DFT results

ordered Hg0.4Zn0.6Se0.8Te0.2 in R3m, at p = 2 GPa / SevenNet-l3i5 (machine-learned potential) / V/N: 26.6 Å3/atom